Formula, Symmetry, Case, Functional, Density of electronic states g(E) within roughly 0.2 eV on either side of the Fermi level [states/eV per atom]
ZrTaSiGe, Pmmm, at 12 GPa, optB88-vdW, 0.441